PtZrSnSe6 in P-31m / PET-MAD-S 1.6 (machine-learned potential) (remark: doubtful: it includes the strain energy of another functional's geometry) / energy relative to the P312 order -53.39 meV/atom